Computed values

With HSE06, we obtain for In<sub>3</sub>P<sub>2</sub>As [#44] a computed bandgap energy of 1.12 eV.
Calculations on SnGeN2 [Ima2] with GLLB-SC yield a hole effective mass (harmonic mean over directions) of 0.604 m0.
With PBEsol, we obtain for NbTaCN [#25] a cell volume per atom of 11.0 Å^3/atom.
Calculations on a sheet of WS2 (+1.5% biaxial strain in its plane) with PET-OMAD-S (machine-learned potential) yield a strain-induced change in total energy of 7.413 meV per atom and a mean normal membrane stress (tension positive) of 2.675 N/m.